Simulation summary

crystal & space group & case & functional & remark & result \\
\hline
bare Ru(0001) surface & - & ordered monolayer of the thiol C11H22S (R-SH → RS* + ½ H2, R = undec-10-enyl), 1-molecule cell, 3.97 molecules/nm² & BEEF-vdW on rev-vdW-DF2 geometries & this kind of calculation missed its lab check; such changes were mostly too negative & change in work function after coating (Δφ) -1.85 eV \\
isolated neutral Cr–Re diatomic system & - & lowest electronic state found, positive when Re carries the partial positive charge & scalar-relativistic r2SCAN & - & dipole moment at a separation of 0.7 Å -1.52 D; dipole moment at a separation of 0.8 Å -1.69 D; dipole moment at a separation of 0.9 Å -1.67 D; dipole moment at a separation of 1 Å -1.75 D; dipole moment at a separation of 1.1 Å -1.77 D; dipole moment at a separation of 1.2 Å -1.67 D \\
β-Ga2O3 & - & Nb dopant on a Ga site (Nb_Ga), Ga_oct site, charge state +2, scattering by free carriers not included, isotropic average & HSE06 (partly with r2SCAN force constants) + T-matrix and Boltzmann transport & the same calculation in r2SCAN missed its lab check on dopants that give free carriers; the defect's scattering is probably a little low & lattice thermal conductivity (LTC) with 1 × 10^17 defects/cm^3 at room temperature 16.2 W m⁻¹ K⁻¹; κ_lat(300 K) at a defect concentration of 1×10¹⁸ cm⁻³ 16.2 W m⁻¹ K⁻¹; κ_ph (T = 300 K, n_def = 1 × 10¹⁹ cm⁻³) 15.8 W m⁻¹ K⁻¹; lattice thermal conductivity at room temperature for a defect concentration of 1 × 10²⁰ cm⁻³ 13.5 W m⁻¹ K⁻¹; lattice thermal conductivity at room temperature for a defect concentration of 1 × 10²¹ cm⁻³ 7.78 W m⁻¹ K⁻¹ \\
Al in place of one Ir atom 0.3 Å below the Al/Ir-terminated IrAl(110) surface & - & - & r2SCAN+rVV10 on rescaled rev-vdW-DF2 geometries & the same calculation in rev-vdW-DF2 missed its lab check on pure metals & E_f(Al_Ir) with respect to solid Al and Ir 0.29 eV; segregation energy E_seg with respect to the same type of site at a depth of 4.4 Å (negative if this site is favoured) -1.68 eV \\
aqueous cleavage of the Si-F bond of Si(SiH3)3-F (a cluster model of silicon after a halogen's etch) by HO2⁻ (keeping its O-O bond) & - & 3 additional explicit H₂O, etchant at 1 mol L⁻¹, associative reaction path & ωB97M-V/SMD//B3LYP-D4 & this method missed its lab check & electronic energy of the reactant complex relative to the isolated reactants -39.6 kJ/mol; ΔE‡_el (separated reactants → TS1, Si-O bond formation) -30.5 kJ/mol; adduct-intermediate electronic energy measured from the reactants at infinite separation -92.3 kJ/mol; electronic energy of the second saddle point (Si-F breaking) relative to the separated-reactant asymptote -60.6 kJ/mol; relative electronic energy of the product complex (separated reactants set to zero) -71.2 kJ/mol \\
tetragonal Al8Cu4Y & I4/mmm & cell and coordinates from the r²SCAN meta-GGA & LAK & - & Fermi velocity averaged over the Fermi surface 7.20 ×10⁵ m/s \\
methylated amorphous SiO2 (a model of SiOCH), with 2.8 Si-CH3 and 1.4 OH per nm² & - & bis(acetylacetonato)dicarbonylruthenium adsorbed on a full inhibitor layer of bis(dimethylamino)dimethylsilane (bound by SiMe2(NMe2)2 + H* → SiC4H12N* + C2H7N; 0.7 per nm²), 1.45 nm² cell, gas at 10 Pa & transition-state theory on r2SCAN+rVV10 & not checked against measurements; one patch of a glass that a learned potential made; the slab may have a lower form; with estimated vibrations & log10 of the equilibrium fractional coverage by the intact molecule at 250 °C, ignoring reactions -7.9 \\
reaction ZnCl(O2CH)(g) + e⁻ → Zn(O2CH)⁺(g) + Cl(g) + 2e⁻ & - & - & B2GP-PLYP-D3(BJ)//ωB97X-D3(BJ) & not checked against measurements & thermochemical threshold at 0 K 12.61 eV \\